Calculated properties

At the r²SCAN + spin-orbit coupling level, Mg3ZnO4 (Cmmm) shows an energy separation of the spin-split valence bands of 0.00 meV, a spin-splitting coefficient α_VB of 0.00 eV Å, an energy separation of the spin-split conduction bands of 0.00 meV and a conduction-band spin-splitting coefficient α of 0.00 eV Å.
At the HSE06 hybrid DFT level, monoclinic Y₂AlVO₆ (P2₁/c, No. 14) shows a calculated VBM–CBM gap of 3.1 eV.
At the r²SCAN+rVV10 level, KPdSb2 (R3m) shows a K-site V_zz of -1.54 ×10²¹ V/m², an asymmetry parameter of the electric field gradient at K of 0.00, a K quadrupolar coupling magnitude of 2.24 MHz, a highest NQR transition frequency for K of 1.12 MHz, a Pd-site V_zz of 1.29 ×10²¹ V/m² and an asymmetry parameter of the electric field gradient at Pd of 0.00.
According to r2SCAN meta-GGA, tetragonal TaNiIrPt (I4̄m2, No. 119) has a Pt 5d electron count per atom (filled states) of 8.8 and a centre of gravity of the occupied Pt 5d states with respect to the Fermi energy of -4.25 eV.
At the r²SCAN+U shifted to the HSE06 gap level, trigonal NaMgFeF₆ (P321, No. 150) shows a n_o(589 nm) of 1.46 and a refractive index along the c axis at 589 nm of 1.44.
At the r2SCAN meta-GGA level, BaZn2 (Imma) shows a formation energy per atom of -0.2 eV atom⁻¹.
At the r2SCAN meta-GGA level, cubic Mg₆TiO₈ (Fm3̄m, No. 225) shows a single-crystal elastic constant C11 of 262 GPa, a single-crystal elastic constant C12 of 91.0 GPa and a single-crystal elastic constant C44 of 128 GPa.
According to r2SCAN meta-GGA, SrPdSn2Ge (I4mm) has a volume-normalized absorption cross section of a small nanosphere in water (400–700 nm) of 13 μm²/μm³ and a volume-normalized absorption cross section of a small nanosphere in water (700–1350 nm) of 5.7 μm²/μm³.
According to r2SCAN meta-GGA, tetragonal TiCo₄Ge₆ (I4̄2m, No. 121) has a minimum Co–Ge interatomic distance of 2.27 angstrom and a minimum Ti–Co interatomic distance of 2.76 angstrom.
At the r²SCAN+rVV10 level, InSbSe3 (Pnma) shows a Se 4p electron count per atom (filled states) of 4.5 and a barycentre of the filled part of the Se 4p band referenced to the valence band edge E_v of -2.19 eV.
At the r2SCAN meta-GGA level, Ti3CrRh2 (Cmmm) shows a worst-axis resistivity scaling figure of merit ρ_0 × λ of 29.4 ×10⁻¹⁶ Ω m².
According to r2SCAN meta-GGA, cubic NaAg₃S₂ (Fd3̄m, No. 227) has a density of states effective mass for electrons of 0.28 m₀, an electron effective density of states (Nc) at 300 K of 3.7e+18 per cm³, a spacing of the two lowest CBs of 0.77 eV, a hole effective mass m_p* of 1.4 m₀, a density-of-states mass m_d* for holes of 3.1 m₀ and a 300 K effective density of valence-band states N_V of 1.3e+20 per cm³.
At the r²SCAN+U level, tetragonal LiSrWF₈ (I4̄, No. 82) shows a hole eff. mass (ab plane) of 19 m₀.
According to r²SCAN+U, rhombohedral YBi₂NiO₆ (R3, No. 146) has a hole eff. mass (ab plane) of 8.6 m₀ and a hole effective mass along c of 19 m₀.
According to r2SCAN meta-GGA, orthorhombic Ca₃OsN₃ (Cmcm, No. 63) has a magnetic moment per atom of 0.0 μB/atom.
According to r²SCAN+rVV10, tetragonal NaBi (P4/mmm, No. 123) has an intensity reflection coefficient at 450 nm of 74 %, an intensity reflection coefficient at 550 nm of 72 %, an intensity reflection coefficient at 633 nm of 71 % and an intensity reflection coefficient at 650 nm of 70 %.
At the r²SCAN+U+rVV10 level, monoclinic CsCaTiCl₆ (C2, No. 5) shows a Cs-site V_zz of -6.09 ×10²¹ V/m², an asymmetry parameter of the electric field gradient at Cs of 0.07, a Cs quadrupolar coupling magnitude of 0.505 MHz, a highest NQR transition frequency for Cs of 0.108 MHz, a Ca-site V_zz of 0.99 ×10²¹ V/m² and an asymmetry parameter of the electric field gradient at Ca of 0.18.
At the r2SCAN meta-GGA level, monoclinic Mg₃Ag₆Ga₂ (C2/m, No. 12) shows a volume per atom of 18 Å^3/atom.
At the r2SCAN meta-GGA level, tetragonal NiPtGa₄ (P4/mmm, No. 123) shows a bulk modulus K of 128 GPa.
At the r2SCAN meta-GGA level, LaNiPtSn2 (P21/m) shows an ε_2 at 0.5 eV excluding the intraband (Drude) term of 62, an ε_2 at 0.75 eV excluding the intraband (Drude) term of 44, an ε_2 at 1 eV excluding the intraband (Drude) term of 32, an ε_2 at 1.25 eV excluding the intraband (Drude) term of 24, an ε_2 at 1.5 eV excluding the intraband (Drude) term of 19 and an ε_2 at 2 eV excluding the intraband (Drude) term of 13.
According to r2SCAN meta-GGA, orthorhombic Sr₃Ni₄Ge₄ (Immm, No. 71) has a modulus of elasticity in shear of 37.7 GPa, a Young's modulus (Y) of 97.8 GPa, a Poisson ratio of 0.30, a volumetric mass density of 6.02 g/cc, a bulk modulus under hydrostatic loading of 79.0 GPa and an elastic anisotropy index Aᵁ of 0.11.
According to r²SCAN+rVV10 shifted to the HSE06 gap, monoclinic Pt₂SnSe₆ (C2/m, No. 12) has a long-wavelength limit of the optical refractive index n_∞ of 3.61, a high-frequency relative permittivity of 13.0, an index of refraction at 589 nm of 5.10, a birefringence in the long-wavelength limit of 0.380, a birefringence (λ = 589 nm) of 0.845 and a direct optical absorption onset E_onset at 1 μm⁻¹ of 1.61 eV.
According to r²SCAN+rVV10, orthorhombic Ca₅Sn₂Te₂ (Cmce, No. 64) has a ΔE_hull of 0.0 meV/atom, a cohesive energy of 3.87 eV atom⁻¹, a volumetric mass density of 4.22 g/cc and a ΔE_f with SOC of -1.308 eV atom⁻¹.
According to HSE06 hybrid DFT, rhombohedral SrAg₂MnCl₆ (R3̄, No. 148) has a calculated smallest direct band-gap energy E_g,dir of 4.56 eV.
According to r²SCAN+rVV10, tetragonal TeO₂F₂ (P4/mmm, No. 123) has a volume per atom of 18 Å^3/atom.
At the r²SCAN+rVV10 level, hexagonal Ba₂AgAuSb₂ (P6̄m2, No. 187) shows a volume per atom of 31 Å^3/atom.
At the r²SCAN+rVV10 shifted to the HSE06 gap level, tetragonal Cs₂PdH₄ (P4₂/mnm, No. 136) shows a n_o(589 nm) of 1.79 and a refractive index along the c axis at 589 nm of 1.81.
According to r2SCAN meta-GGA, rhombohedral Ba₂CoIrGa₆ (R3̄m, No. 166) has a CIE L* of 76, an a* of 0.00, a b* of -1 and a CIE 1976 a,b chroma of 1.
At the r2SCAN meta-GGA level, CaMnSe2 (R-3m) shows a magnetic moment per atom of 0.0 μB/atom.
According to r²SCAN+rVV10 shifted to the HSE06 gap, monoclinic LiHAt (C2/m, No. 12) has a refractive index at 26° from [001] at a wavelength of 589 nm of 1.86, a refractive index n along [010] at λ = 589 nm of 1.88 and an index of refraction at 27° to the a-axis for a wavelength of 589 nm of 1.91.
At the HSE06 hybrid DFT level, orthorhombic ordered SnTe₀.₅Se₀.₅ (Pmc2₁, No. 26) shows a calculated VBM–CBM gap of 0.8 eV.
At the HSE06 hybrid DFT level, triclinic Sm₃AuO₆ (P1̄, No. 2) (remark: 4f levels left out) shows a calculated smallest direct band-gap energy E_g,dir of 3.49 eV, a calculated band gap with SOC of 3.45 eV and a calculated lowest direct energy gap with spin–orbit effects of 3.49 eV.